According to HSE06-D3(BJ)//r²SCAN+rVV10, the reaction O-H* + MoCl5 → O-MoCl4* + HCl (first ligand exchange) on hydroxylated monoclinic HfO2(-111) surface with terminal and bridging OH densities of 2.3 and 2.3 nm⁻², respectively (cell cross-section 1.31 nm² parallel to the surface) (remark: not checked against measurements) has an energy of the separated products relative to the separated reactants of -2.54 eV, a product-complex energy relative to the separated reactants (products adsorbed, not yet desorbed) of -3.17 eV and a desorption energy of the gaseous product of 0.63 eV.
According to optB88-vdW on rev-vdW-DF2 geometries, an ordered monolayer of the phosphonic acid C6H7O3P (R-PO(OH)2 → RPO3H* + H*, R = phenyl, H* on a surface anion) on bare tetragonal SrTiO3(001), TiO2-ended (3.3 molecules/nm², 1 per cell) (remark: this kind of calculation missed its lab check; such changes were mostly too negative) has a work function shift ΔΦ on coating (vacuum-level step, excluding band bending) of -1.12 eV.